First-principles data

When the band of the O-H stretch of OH bonded to two Hf (the 3rd highest in wavenumber of 3 such; one mode per cell) on OH-terminated amorphous HfO₂ (6.7 OH nm⁻²) (1.2 nm² cell) is calculated with rev-vdW-DF2 (remark: one small patch, and a learned potential made the glass), the mean length of the stretching bonds is 0.976 Å. When the band of the Mo-Cl stretch of Cl bonded to Mo (mixed with the Ru-O stretch of O bonded to Mo and Ru; one mode per cell) at the reacting site after the step MoO2Cl2 → MoO2Cl* + Cl* on pristine Ru(0001) (1.0 nm² cell) is calculated with r²SCAN+rVV10 (remark: the product may have lower forms), the mean length of the stretching bonds is 2.265 Å, the Cartesian force constant between the bond's two atoms (along the bond) is 14.0 eV/Å² and the share of the named motion in the band is 60 %.